r2SCAN+rVV10 run on RbLa2ThSb2Te2 in R-3m finished: formation energy per atom = -1.5 eV atom⁻¹